DFT results

A neutral O monovacancy (V_O) (site 6 of 8) in ordered Mg0.625Zn0.375O in Pm (32-atom cell) was studied in DFT-HSE06, where its theoretical maximum gap around the Fermi energy equals 2.927 eV and its theoretical highest occupied to lowest unoccupied eigenvalue gap equals 2.927 eV. An ultrathin sheet of ordered Hf0.2Zr0.8Se2 in C2/m (1 layer) was studied in rVV10, where its cleaving energy equals 0.40 J/m2. Ni substituting for Ta in Ta in Im-3m (1 in 32) was studied in optB88-vdW (remark: doubtful: it includes the strain energy of another functional's geometry), where its substitutional energy equals 0.06 eV. A neutral O vacancy (site 3 of 4) in HFeO2 in P1 (32-atom cell, from the pure elements) was studied in rVV10, where its E_form equals 3.71 eV. Within WC, CoNi2 in P-3m1 is found to have a magnetic moment per atom of 1.00 Bohr magnetons per atom. Within rev-vdW-DF2, AuPS2 in Pm is found to have an incompressibility of 29 GPa. Pd substituting for Ta in L12 TaRh3 in Pm-3m (1 in 8) was studied in DFT-PBEsol, where its density of states within about 0.4 eV of the Fermi energy equals 0.807 states/eV per atom. The (10-10) surface of kotulskite (PdTe) in P63/mmc (10.8 Å film) was studied in DFT-HSE06, where its density of states within about 0.2 eV of the Fermi energy equals 0.363 states/eV per atom.